formula	symmetry	system	functional	remark	result
AlGa$_3$NP$_3$	R3m	-	PET-MAD-S 1.6 (machine-learned potential)	-	shear modulus (Hill average) 53.45 GPa; Young's modulus (Hill average) 134.8 GPa; elastic constant C11 164.4 GPa; elastic constant C12 62.17 GPa; elastic constant C13 45.83 GPa; elastic constant C33 211.8 GPa
SnNb$_3$S$_5$Se$_3$	P3m1	pressure: 2 GPa	r²SCAN+rVV10	-	volume 20.5 Å³/atom
ScBN2	P3m1	-	RPA@r²SCAN	doubtful: it includes the strain energy of another functional's geometry	formation energy -0.70 eV/atom
Sn4Ge10SiC	P1	-2.25% biaxial strain in the (001) plane	PET-OMAD-S (machine-learned potential)	-	volume 22.9 Å³/atom
SnCoCuSe$_4$	Imma	-	HSE12s	-	theoretical smallest direct gap 0.625 eV
TiBaP$_2$	Cmcm	-	HSE06	doubtful: it includes the strain energy of another functional's geometry	formation energy -1.12 eV/atom
Ca2PdH4	I4/mmm	-	r2SCAN	-	elastic Debye temperature 409.0 K
C6H2B2Cl2Se4	P-1	-3% biaxial strain in the (001) plane, other dimensions held	DD-r²SCANH	-	theoretical band gap 4.83 eV